r2SCAN meta-GGA run on TiMoAs2(111) surface [Pmc21] finished: surface energy = 1.6 J/m²
r²SCAN+rVV10 run on ordered GeSe0.25S0.75(001) surface [P-1] finished: surface energy = 0.2 J/m²
r2SCAN meta-GGA run on Rb2Sb4S7(001) surface [P21/c] (remark: may be polar) finished: surface energy = 0.2 J/m²
r2SCAN meta-GGA run on Fe10Al6B(11-22) surface [P-31m] finished: surface energy = 2.0 J/m²
r2SCAN meta-GGA run on Zr3TlO(021) surface [Cmcm] finished: surface energy = 1.5 J/m²
r²SCAN+rVV10 run on SrIn2Se4(011) surface [Fddd] finished: surface energy = 0.5 J/m²
r2SCAN meta-GGA run on Hf3MoZn2(10-14) surface [P-3m1] finished: surface energy = 2.2 J/m²
r2SCAN meta-GGA run on ordered Ta1.5Nb1.5Sn(10-14) surface [R32] finished: surface energy = 2.0 J/m²
r2SCAN meta-GGA run on Ca2Pt8Si(010) surface [Amm2] finished: surface energy = 1.6 J/m²
r2SCAN meta-GGA run on Al2GeTe [I-42d], (102) surface finished: surface energy = 0.7 J/m²
r²SCAN+rVV10 run on P4O7S(010) surface [P-1] finished: surface energy = 0.1 J/m²
r²SCAN+rVV10 run on PbGeSe2(111) surface [Pm] finished: surface energy = 0.3 J/m²
r2SCAN meta-GGA run on ThFe4Al8 [I4/mmm], (111) surface finished: surface energy = 1.8 J/m²
r2SCAN meta-GGA run on Hf5Sn3C(11-20) surface [P63/mcm] finished: surface energy = 1.5 J/m²
r²SCAN+U run on VO(111) surface [Pmmn] finished: surface energy = 1.9 J/m²
r2SCAN meta-GGA run on RbMgBO3(210) surface [P213] finished: surface energy = 0.7 J/m²
r2SCAN meta-GGA run on V3Mn3Si2(0001) surface [R32] finished: surface energy = 2.3 J/m²
r2SCAN meta-GGA run on Sc2Zr2O7 [Fd-3m], (211) surface (remark: perhaps lowered by a distortion) finished: surface energy = 0.9 J/m²
r2SCAN meta-GGA run on Zn2In2O5(01-12) surface [R3m] (remark: may be polar) finished: surface energy = 1.0 J/m²
r2SCAN meta-GGA run on CaLaZn10(120) surface [Pmmm] finished: surface energy = 1.1 J/m²
r²SCAN+rVV10 run on AlTe [P63/mmc], (0001) surface finished: surface energy = 0.1 J/m²
r2SCAN meta-GGA run on keutschite (AgCu2AsS4), (101) facet finished: surface energy = 0.4 J/m²
r2SCAN meta-GGA run on Co4Ni7Cu(01-14) surface [P-3m1] finished: surface energy = 2.1 J/m²
r2SCAN meta-GGA run on Ti4Al3(10-10) surface [P6/mmm] finished: surface energy = 2.1 J/m²